Computed values

Bi2Ba6NF in Fm-3m was studied in r²SCAN+rVV10, where its real part of the dielectric function at 633 nm equals 6.5 and its imaginary part of the dielectric constant at a wavelength of 633 nm equals 1.5.

Within r²SCAN+rVV10, Bi3Sn2Ca2 in C2/m is found to have an imaginary dielectric function ε2 (interband only) at 0.5 eV of 28, an imaginary dielectric function ε2 (interband only) at 0.75 eV of 19, an imaginary dielectric function ε2 (interband only) at 1 eV of 18, an imaginary dielectric function ε2 (interband only) at 1.25 eV of 17, an imaginary dielectric function ε2 (interband only) at 1.5 eV of 24 and an imaginary dielectric function ε2 (interband only) at 2 eV of 23.